{"formula": "Cu2HgBeO5", "sg": "P2, monoclinic", "xc": "r2SCAN+rVV10", "density [g/cm³]": 7.58, "energy above competing phases [meV/atom]": 101, "cohesive energy [eV/atom]": 4.07}
{"formula": "MnRu2Se5", "sg": "Cmc21, orthorhombic", "xc": "r2SCAN+rVV10", "density [g/cm³]": 7.52, "energy above competing phases [meV/atom]": 53, "cohesive energy [eV/atom]": 4.39, "states at Fermi level [per eV per atom]": 0.02}
{"formula": "Cu2NiWO5", "sg": "P-1, triclinic", "xc": "r2SCAN+U", "density [g/cm³]": 7.21, "energy above competing phases [meV/atom]": 59}
{"formula": "Sc2GaTiO6", "sg": "P-31c, trigonal", "xc": "r2SCAN+U", "density [g/cm³]": 3.95, "energy above competing phases [meV/atom]": 38}